First-principles data

HSE06 on r²SCAN geometries predicts that a metal with a share of the trapped electrons at an O vacancy holding one H (charge -1; with two electrons trapped on metals) in amorphous form of InGaZnO4 (remark: such values missed their lab check; a learned potential made the glass; some sites may ionize in a larger cell; some sites aren't minima in HSE06; some sites include a lasting rearrangement of the glass; most sites are probably less stable than at charge +1) has a mean abs(C_Q) of ⁷¹Ga for 36 sites with Ga as that atom of 22.0 MHz, a minimum absolute ⁷¹Ga quadrupolar coupling constant C_Q among 36 sites where that atom is Ga of 11.7 MHz, a maximum absolute ⁷¹Ga quadrupolar coupling constant C_Q among 36 sites where that atom is Ga of 41.7 MHz and a 1σ spread of the ⁷¹Ga NQCC (C_Q, absolute value) across 36 Ga-occupied sites of 7.2 MHz. HSE06 on r²SCAN geometries gives the nearest metal to an H on metal at an O vacancy holding two H (charge +2) in amorphous Ga-Zn-O with Ga:Zn = 1:1 (remark: such values missed their lab check; a learned potential made the glass; some sites include a lasting rearrangement of the glass) a mean abs(C_Q) of ⁷¹Ga for 7 sites with Ga as that atom of 17.2 MHz, a minimum absolute ⁷¹Ga quadrupolar coupling constant C_Q among 7 sites where that atom is Ga of 10.8 MHz, a maximum absolute ⁷¹Ga quadrupolar coupling constant C_Q among 7 sites where that atom is Ga of 26.7 MHz and a 1σ spread of the ⁷¹Ga NQCC (C_Q, absolute value) across 7 Ga-occupied sites of 5.5 MHz. DFT (r2SCAN) gives a metal with a share of the trapped electrons at an O vacancy (charge 0) in amorphous indium gallium zinc oxide with an atomic ratio of In:Ga:Zn = 2:1:2 (remark: such values missed their lab check; a learned potential made the glass; some sites may ionize in a larger cell; some sites include a lasting rearrangement of the glass) a maximum absolute ⁷¹Ga quadrupolar coupling constant C_Q among 16 sites where that atom is Ga of 34.6 MHz, a 1σ spread of the ⁷¹Ga NQCC (C_Q, absolute value) across 16 Ga-occupied sites of 6.0 MHz and a mean absolute value of the quadrupole coupling C_Q of ⁷¹Ga at the 13 sites bonded to 3 O atoms of 17.7 MHz. LAK on r²SCAN geometries gives the metal atom (of those within 4 Å) whose 1s level changes most at interstitial H (charge +1) in amorphous indium gallium zinc oxide with an atomic ratio of In:Ga:Zn = 2:1:3 (remark: such values missed their lab check; a learned potential made the glass; some sites include a lasting rearrangement of the glass) a mean abs(C_Q) of ⁷¹Ga for 4 sites with Ga as that atom of 25.2 MHz, a minimum absolute ⁷¹Ga quadrupolar coupling constant C_Q among 4 sites where that atom is Ga of 20.3 MHz, a maximum absolute ⁷¹Ga quadrupolar coupling constant C_Q among 4 sites where that atom is Ga of 27.4 MHz and a 1σ spread of the ⁷¹Ga NQCC (C_Q, absolute value) across 4 Ga-occupied sites of 3.3 MHz. DFT (r2SCAN) predicts that the nearest metal to an H on metal at an O vacancy holding one H (charge +1) in amorphous In-Ga-Zn oxide (In:Ga:Zn = 1:1:2) (remark: such values missed their lab check; a learned potential made the glass; some sites include a lasting rearrangement of the glass) has a maximum absolute ⁷¹Ga quadrupolar coupling constant C_Q among 9 sites where that atom is Ga of 18.2 MHz and a 1σ spread of the ⁷¹Ga NQCC (C_Q, absolute value) across 9 Ga-occupied sites of 3.8 MHz. HSE06 on r²SCAN geometries predicts that a metal with a share of the trapped electrons at an O vacancy (charge 0) in amorphous In-Ga-Zn oxide (In:Ga:Zn = 10:1:1) (remark: such values missed their lab check; a learned potential made the glass; some sites may ionize in a larger cell; some sites aren't minima in HSE06; some sites include a lasting rearrangement of the glass) has a mean abs(C_Q) of ⁷¹Ga for 7 sites with Ga as that atom of 14.7 MHz, a minimum absolute ⁷¹Ga quadrupolar coupling constant C_Q among 7 sites where that atom is Ga of 8.7 MHz, a maximum absolute ⁷¹Ga quadrupolar coupling constant C_Q among 7 sites where that atom is Ga of 19.3 MHz and a 1σ spread of the ⁷¹Ga NQCC (C_Q, absolute value) across 7 Ga-occupied sites of 4.1 MHz.